{"formula": "SnGe2Si5C4", "sg": "Pm, No. 6", "xc": "PET-MAD-S 1.6 (machine-learned potential)", "remark": "doubtful: the cell and its end members may not have kept one structure", "energy of mixing from Ge3Si5C4 and Sn3Si5C4 in the Pm structure [meV/atom]": 13.34}